Simulation summary

## HfO2 [Pca21], W-on-Hf substitution complexed with a vacant Hf site (WHf–VHf), at the lowest point of the migration energy curve
DFT-r2SCAN results
remark: a rival form or path lies close; not checked against measurements
lowest principal value of the elastic dipole (positive if it expands the crystal) (charge -2, Fermi level at the valence band top): 3.9 eV
middle principal value of the elastic dipole (positive if it expands the crystal) (charge -2, Fermi level at the valence band top): 8.1 eV
highest principal value of the elastic dipole (positive if it expands the crystal) (charge -2, Fermi level at the valence band top): 11.5 eV

## clean Co(0001), reaction Ru(tmm)(CO)3 → C7H5O3Ru* + H* (by C-H scission; Ru(tmm)(CO)3 = tricarbonyl(trimethylenemethane)ruthenium) at a full inhibitor layer of (dimethylamino)trimethylsilane (bound by SiMe3(NMe2) → SiC5H14N* + ½ H2; 2.0 per nm²), A = 1.47 nm², P = 10 Pa
transition-state theory on rev-vdW-DF2//r2SCAN+rVV10 results
remark: not checked against measurements; from a constrained structure, not a true saddle; the inhibitors move aside, over an unknown barrier; the top may be a constrained point on the way into the layer; with estimated vibrations
log10 of the rate constant of the reaction from the adsorbed state in s⁻¹ (250 °C): 5.2

## a-Al2O3 slab with 7.2 surface OH per nm², reaction O-H* + MoOF4 → O-MoOF3* + HF at a full inhibitor layer of (dimethylamino)trimethylsilane (bound by SiMe3(NMe2) + H* → SiC3H9* + C2H7N; 2.7 per nm²), less one molecule per cell,, 1.11 nm² surface unit cell
rev-vdW-DF2//r2SCAN+rVV10 results
remark: not checked against measurements; one patch of a glass that a learned potential made; the slab has a lower form
transition-state energy (relative to the separated reactants): -0.56 eV
activation barrier (from the adsorbed state): 0.66 eV
shift of the transition-state energy by the inhibitor (inhibited less uninhibited surface, each at its best site): 0.47 eV
reaction energy (from the separated reactants to the adsorbed products): -1.81 eV
reaction energy (from the separated reactants to the separated products): -0.85 eV

## C11b MoSi2 bicrystal with Mg-for-Mo substitution at its (112)[1-10] symmetric tilt boundary, 1.22 solute atoms/nm²
LAK + Landauer transport results
remark: the same calculation in r2SCAN missed its lab check on pure metals' clean boundaries; the functionals differ widely on the added resistance; may not be converged; sensitive to the cell, as the crystal has few channels
specific resistance added to the clean boundary's: 0.1 fΩ m²
specific resistance: 16.5 fΩ m²
mean electron reflection probability: 65.8 %
Landauer conductance per area: 0.03982 ×10¹⁵ S/m²

## Ta(NH)F2* dissociation into TaF2* + NH* on the nitrogen-terminated (10-11) surface of ε-TaN
harmonic transition-state theory on r2SCAN+rVV10//rev-vdW-DF2 results
remark: the same calculation in rev-vdW-DF2 missed its lab check on barriers; the saddle has no imaginary mode on a rigid slab
log10 of the forward rate constant in s⁻¹ (200 °C): 4.7
log10 of the forward rate constant in s⁻¹ (300 °C): 6.0
log10 of the forward rate constant in s⁻¹ (400 °C): 7.0
log10 of the backward rate constant in s⁻¹ (300 °C, per site at unit coverages): 7.6

## decomposition of surface-bound SiHF2 to surface-bound SiF2 and hydrogen adatom on Ir(111)
optB88-vdW//rev-vdW-DF2 results
remark: not checked against measurements
reaction energy (each species adsorbed separately): -0.91 eV

## amorphous InGaZnO_x (In/Ga/Zn molar ratio 2/1/2), Ga atom (bonded to 4 O; 3.28 Å from the defect) at an O vacancy holding one H (charge +1; as H on metal; the missing O was bonded to 3 In and 1 Zn; nearest metals Zn at 1.8 Å, In at 2.2 Å, In at 2.4 Å, In at 2.6 Å and In at 3.2 Å)
DFT-r2SCAN results
remark: such values missed their lab check; a learned potential made the glass; the sign means little, as η is near 1
quadrupole coupling C_Q of ⁷¹Ga: 16.5 MHz
field-gradient asymmetry η: 0.99

## fluorine–tantalum neutral-atom pair in isolation, lowest state found, referenced to the free atoms
scalar-relativistic LDA results
remark: not checked against measurements
interaction energy (0.2 Å apart): 10254.8 eV
interaction energy (0.25 Å apart): 6277.2 eV
interaction energy (0.3 Å apart): 4055.5 eV
interaction energy (0.35 Å apart): 2690.2 eV
interaction energy (0.4 Å apart): 1844.9 eV
interaction energy (0.45 Å apart): 1306.1 eV

## gas-phase reaction In(NMe2)2(OiPr) → In(NMe2)(OiPr) + NMe2
CCSD(T)//PBE0-D3(BJ) results
remark: not checked against measurements
bond dissociation enthalpy at 298 K: 231.8 kJ/mol

## excess Cu atom in non-crystalline SiO2, charge state -1, averaged over the lowest-energy site in each cell
DFT-r2SCAN results
remark: a learned potential made the glass
Bader charge of Cu: 0.12 e
net spin moment: 0 μB

## decomposition of surface-bound BHCl2 to surface-bound BCl2 and hydrogen adatom on Rh(211)
harmonic transition-state theory on rev-vdW-DF2 results
remark: this method missed its lab check on barriers
log10 of the forward rate constant in s⁻¹ (200 °C): 12.3
log10 of the forward rate constant in s⁻¹ (300 °C): 12.6
log10 of the forward rate constant in s⁻¹ (400 °C): 12.7
log10 of the backward rate constant in s⁻¹ (300 °C, per site at unit coverages): 9.5
log10 of the reaction probability per collision from the gas (300 °C): 0.0

## methylated a-SiO2 representing SiOCH, with surface densities of 2.8 nm⁻² for Si-CH3 and 1.4 nm⁻² for OH, reaction O-H* + Mo(NMe2)4 → O-Mo(NMe2)3* + HNMe2 (Mo(NMe2)4 = tetrakis(dimethylamido)molybdenum), A = 1.45 nm², P = 10 Pa
transition-state theory on HSE06-D3(BJ)//r2SCAN+rVV10 results
remark: r2SCAN+rVV10 missed its lab check on sticking probabilities; its electronic state is in doubt; one patch of a glass that a learned potential made; the slab may have a lower form
log10 of the net rate per site in s⁻¹, ignoring competing reactions (150 °C): 4.2
log10 of the net rate per site in s⁻¹, ignoring competing reactions (250 °C): 4.1
log10 of the net rate per site in s⁻¹, ignoring competing reactions (350 °C): 4.0
log10 of the net rate per site in s⁻¹, ignoring competing reactions (450 °C): 3.5